Simulation summary

When cubic intermetallic Co₅Al₃ [No. 229] is calculated with PBEsol, the bulk modulus K is 192 GPa.